otherwise H-passivated (110) surface of Si, band of the Si-H stretch of SiH bonded to three Si (2 modes per cell) at the reacting site after the step Si2H6(g) → SiH3* + SiH3* (at two bonded surface atoms (bare Ge and bare Ge)), 1.3 nm² cell by rev-vdW-DF2 (remark: the product may have lower forms) -> mean length of the stretching bonds 1.505 Å
α-cristobalite SiO2(101) slab bearing 4.9 single silanols (≡Si-OH) per square nanometer of surface, band of the O-H stretch of OH bonded to Hf and Si (one mode per cell) at the reacting site after the step O-HfCl3* + NH3 → O-HfCl2(NH2)* + HCl (earlier: HfCl4 binds at O-H and loses Cl as HCl), 1.6 nm² cell by rev-vdW-DF2 (remark: the product may have lower forms) -> mean length of the stretching bonds 0.982 Å